First-principles data

Formula, Space group, Case, Theory, Remark, Result
baddeleyite (ZrO2), -, "H-O pair (H_i–O_i), charge 0, spin 1/2, about C1 symmetry, nucleus: Zr with 8 O at 2.10 to 2.40 Å, 2.21 Å from the atom with the most spin", HSE06, this charge is never the stable one; the isotropic part is numerically unsure by about 3 MHz; the isotropic part lacks core polarization, isotropic hyperfine parameter a for zirconium-91 9.83 MHz
C2H2* dissociation to CHC* + H* at the (111) surface of nickel, -, -, rev-vdW-DF2, not checked against measurements, reaction energy with each species adsorbed separately 0.31 eV
InMe3 adsorbed on bare α-Al2O3(0001), -, "coverage 0.73 per nm², intact", r2SCAN+rVV10, "at best metastable, as a reacted form is lower in r2SCAN+rVV10", surface distortion energy 0.33 eV; deformation energy of the adsorbate 0.24 eV; interaction energy of the strained adsorbate and surface in the distortion/interaction analysis -1.69 eV; non-local dispersion part of the adsorption energy -0.32 eV
β-Si3N4(0001) with 6.0 NH2 and 6.0 NH per nm², -, "reaction N-H* + BCl3 → N-BCl2* + HCl (first ligand exchange), 1.50 nm² cell", r2SCAN+rVV10, not checked against measurements, "reactant adsorption energy (negative if bound) -1.67 eV; reaction energy with both reactants and products at infinite separation -0.76 eV; reaction energy from separated reactants to adsorbed products, before desorption -0.95 eV; product desorption energy 0.19 eV"
the gas-phase reaction CH3CCC(CH3)O → CH3CCCO + CH3, -, -, a collision-limit estimate on CCSD(T)//PBE0-D3(BJ) with Lindemann falloff, not checked against measurements, decadic logarithm of the maximum rate coefficient in s⁻¹ at 300 °C in 100 Pa of N2 -14.3
the gas-phase reaction GeCl3(OSiH3) → GeCl2(OSiH3) + Cl, -, -, ωB97M(2)//PBE0-D3(BJ), -, BDE at 298 K 383.7 kJ/mol
SiI3OCH(CH3)2 adspecies on the Si termination of C54 TiSi2(111), -, -, detailed balance with unit sticking on optB88-vdW//rev-vdW-DF2, the same calculation in rev-vdW-DF2 missed its lab check on binding energies, log10 of the desorption rate constant in s⁻¹ at 200 °C 8.6; log10 of the desorption rate constant in s⁻¹ at 300 °C 10.2; log10 of the desorption rate constant in s⁻¹ at 400 °C 11.3
NbS, P-6m2, r2SCAN structure, r2SCAN + spin-orbit coupling + Boltzmann transport with a constant mean free path, not checked against measurements, "transverse orbital magnetoresistance Δρ/ρ at Bλ = 100 T nm (averaged over three axes) 0.39 %; transverse orbital magnetoresistance Δρ/ρ at Bλ = 1000 T nm (averaged over three axes) 18 %; longitudinal orbital magnetoresistance Δρ/ρ at Bℓ = 100 T nm, averaged over three axes 0.21 %; longitudinal orbital magnetoresistance Δρ/ρ at Bℓ = 1000 T nm, averaged over three axes 11 %"
gaseous GaClBr, -, name: bromochlorogallium, ωB97M-V//ωB97X-D3(BJ), not checked against measurements, vertical IP 9.10 eV; adiabatic ionisation potential (AIP) 7.97 eV; electron affinity (vertical) 2.46 eV; adiabatic electron affinity (EA_a) 3.14 eV; vertical detachment energy (VDE) of the anion 3.68 eV
the gas-phase dissociation MgH(NHMe)⁻ → MgH⁻ + NHMe, -, -, ωB97M-V//ωB97X-D3(BJ), not checked against measurements, ΔE of dissociation at 0 K 2.48 eV
GaClI⁻(g) → GaCl(g) + I⁻(g), -, -, ωB97M-V//ωB97X-D3(BJ), not checked against measurements, ΔE of dissociation at 0 K 1.00 eV
Os2Al3, I4/mmm, Al vacancy, RPBE + transition-state theory with r2SCAN vibrations, the same calculation in r2SCAN missed its lab check on diffusion in compounds; uses lower magnetic states in which it wasn't relaxed, log10 of the defect diffusion coefficient along the c axis in cm²/s at 300 °C -18.6
4H-SiC, -, "substitutional Cl impurity at the C site (Cl_C), C_h site, net magnetic moment 0 μB when the charge is +1 and 1 μB when it is 0", DD-r2SCAN, "the spin is unsure; a lower electronic state was found; from an extrapolated curve; such barriers missed their lab check, and real ones can be far lower", "classical electron trapping barrier from configuration-coordinate potential energy curves, defect charge +1 before capture 0.04 eV"
"initially bare Si0.5Ge0.5(100), with buckled dimers (p(2×2)), after adsorbing 4.9 HCl per nm²", -, 1.23 nm² cell, r2SCAN+rVV10, "a rebuilt layer, which a real surface needn't reach; one random arrangement of the alloy", mean QTAIM (Bader) atomic charge of added H bonded to 1 Ge -0.28 e; average H–Ge bond length of added H bonded to 1 Ge 1.529 angstrom
the reaction Al(CH3)2* + MoO2F2* → Al(CH3)2F* + MoO2F* on Mo(110), -, -, harmonic transition-state theory on r2SCAN+rVV10//rev-vdW-DF2, "the same calculation in rev-vdW-DF2 missed its lab check on barriers; only an estimate, as no saddle converged", "log10 of the forward rate constant in s⁻¹ at 200 °C, per site at unit coverages 8.9; log10 of the forward rate constant in s⁻¹ at 300 °C, per site at unit coverages 9.5; log10 of the forward rate constant in s⁻¹ at 400 °C, per site at unit coverages 9.9"
vacant O site in amorphous Ga–Zn oxide (Ga:Zn = 2:1), -, "168-atom cell, configuration 6", DD-PBE0 + transition-state theory with r2SCAN prefactors, a learned potential made the glass; not checked against measurements; the highest saddle's energy is only estimated, "activation energy of the defect diffusion coefficient, charge +2, 100–400 °C 1.20 eV; log10 D0 (cm²/s), q = +2, 100–400 °C -1.7"